Simulation summary

| crystal | symmetry | system | method | empty surface states below conduction bottom [eV] | tensile surface stress averaged over directions [N/m] |
|---|---|---|---|---|---|
| Li2CoSiO4 | Pna21 | (100)-oriented surface, top layer LiCoO2, then SiO | r2SCAN+U | 1.03 | -0.4 |
| GaVO4 | C2/m | (20-1)-oriented surface, top layer O, then V and O | DFT-r2SCAN | 0.23 | 4.3 |
| GdLuO3 | Pnma | (110)-oriented surface, top layer Gd (out of GdO), then O, O (out of GdO), O, 2 Lu, O, GdO, O, O, GdO and O | DFT-r2SCAN | 1.44 | -0.3 |
| Ca5CuO6 | C2/m | (10-1)-oriented surface, top layer O, then Ca5CuO4 | DFT-r2SCAN | 0.42 | 1.0 |
| BaSn2O3 | C2/c | (110)-oriented surface, top layer O, then 2 Sn, O and Ba2O2 | DFT-r2SCAN | 0.16 | -0.2 |
| HfTiO4 | I41md | (100)-oriented surface, top layer O, then HfTiO2 | DFT-r2SCAN | 0.11 | 0.9 |
| Ca3AlP3 | Pnma | (001)-oriented surface, top layer a half-occupied layer of Ca, then Ca | DFT-r2SCAN | 0.24 | -0.7 |
| BaInAlF6 | P3m1 | (11-20)-oriented surface, top layer 2 F, then BaInAlF2 | DFT-r2SCAN | 0.61 | 0.3 |
| La4Bi2S9 | Pnma | (100)-oriented surface, top layer a half-occupied layer of S, then S, La, BiS, Bi, S, S, S, S, La, La, La, S, S, S, S, La, La, La, S, S, S, S, Bi, BiS, La, S, 2 S and S | r2SCAN+rVV10 | 0.14 | -0.1 |
| B3 BeTe | - | (100)-oriented surface, top layer a half-occupied layer of Be, then Te | DFT-r2SCAN | 0.49 | -0.7 |
| ZnSiAsP | I212121 | (001)-oriented surface, top layer a half-occupied layer of As, then ZnSi | DFT-r2SCAN | 0.55 | 1.4 |
| CaCu2O3 | Pmmn | (110)-oriented surface, top layer a half-occupied layer of O, then Cu, O and Ca | DFT-r2SCAN | 0.50 | -0.4 |